Calculations on ordered Ge0.5Si0.5C in P-6m2 with PBEsol on HSE06 bands + SOC yield a 300 K electron mobility averaged over x, y and z of 157.7 cm²/Vs, a μ_e in the basal plane at 300 K of 210.2 cm²/Vs, a μ_n (∥ c, T = 300 K) of 52.80 cm²/Vs, an orientation-averaged mobility of holes at 300 K of 50.55 cm²/Vs, a hole mobility in the ab plane at 300 K of 67.47 cm²/Vs and a hole mobility along the c axis at 300 K of 16.72 cm²/Vs.

With HSE06@PBE, we obtain for wurtzite ZnS in P63mc (-1% uniaxial strain along [0001]) a calculated bandgap of 3.6 eV. As measured, unstrained ZnS (2H, P63mc) has a band gap of 3.91 eV (2 K, gap at Gamma).

Calculations on B2 RuGa (P = 6 GPa) with DFT (PBEsol) yield a unit-cell parameter a of 2.965 Å, a ρ_calc of 10.88 g cm⁻³, a mean distance to the closest neighbouring atom of 2.567 Å, a shortest Ru nearest-neighbour distance of 2.567 Å, a first-shell Ru bond distance (max.) of 2.567 Å and a ΔV/V of -2.471 %. When RuGa (CsCl type, Pm-3m) at ambient pressure is measured, a = 3.01 Å.

Calculations on 3C-SiC (ε_[001] = -1%, uniaxial) with mBJ yield a hole conductivity effective mass (directional harmonic mean) of 0.506 m₀. As measured, unstrained SiC (3C, F-43m) has a hole mass of 0.45 m_e.

With PET-OMAD-S (machine-learned potential), we obtain for wurtzite ZnTe in P63mc a compression modulus of 48 GPa. Measurements on ZnTe (zincblende, F-43m) find a bulk modulus of 51 GPa.

Calculations on antifluorite Be2C with DFT (PBE) yield a compression modulus of 201 GPa.

Calculations on ordered Mg0.5Zn0.5O in P-4m2 (+1% equibiaxial strain in (100)) with CHGNet 0.3.0 (machine-learned potential) yield a volume per atom of 13 Å^3/atom.

Calculations on calcite CaCO3 in R-3c (P = 20 GPa) with r2SCAN meta-GGA yield a unit-cell parameter a of 4.951 Å, a c-axis length of 14.58 Å, a ρ_calc of 3.222 g cm⁻³, a mean distance to the closest neighbouring atom of 1.466 Å, a shortest Ca nearest-neighbour distance of 2.227 Å and a first-shell Ca bond distance (max.) of 2.227 Å. In experiments on CaCO3 (calcite, R-3c) at ambient pressure, a = 4.99, c = 17.04 Å and the density is 2.71 g/cm³ (at STP).